{"formula": "AlTi7N8", "sg": "Fm-3m", "xc": "r²SCAN", "spectral reflectance R(λ) at 450 nm [%]": 14, "spectral reflectance R(λ) at 550 nm [%]": 64, "spectral reflectance R(λ) at 633 nm [%]": 79, "spectral reflectance R(λ) at 650 nm [%]": 80}
{"formula": "BaLaNiNbO₆", "sg": "P1, #1", "xc": "HSE06", "maximum magnitude of the atomic-sphere moment μ(Ni) [Bohr magnetons]": 1.72}
{"formula": "orthorhombic ZnSb", "sg": "Pbca", "xc": "r2SCAN+rVV10", "conduction-band effective mass [m0]": 0.07, "experimental value": "electron mass = 0.15 m_e (density-of-states)"}
{"formula": "BiMgFe₂O₆", "sg": "R3, #146", "xc": "r2SCAN+U", "Fermi-level density of states [per eV per atom]": 0.068}
{"formula": "Al₁₂Si", "sg": "Im3̄, #204", "xc": "r²SCAN", "atomic volume [Å³/atom]": 16.6}
{"formula": "Ca₃RhIn", "sg": "Fmmm, #69", "xc": "r²SCAN", "Fermi-level density of states [per eV per atom]": 0.59}
{"formula": "Sr₂MnRh₄Sn₃", "sg": "P4̄m2, #115", "xc": "r²SCAN", "plasma frequency [eV]": 2.72, "rms Fermi velocity ⟨v_F²⟩^(1/2) [×10⁵ m/s]": 3.84, "interconnect figure of merit ρλ [×10⁻¹⁶ Ω m²]": 27.6, "smallest principal plasma frequency [eV]": 2.69, "ħω_p (max) [eV]": 2.73, "ρ_0λ along the best axis [×10⁻¹⁶ Ω m²]": 27.1}
{"formula": "LaYAgAl", "sg": "P4mm, #99", "xc": "r²SCAN", "NN Y–Ag separation [Å]": 3.06, "NN Y–Al separation [Å]": 3.14, "NN La–Al separation [Å]": 3.28}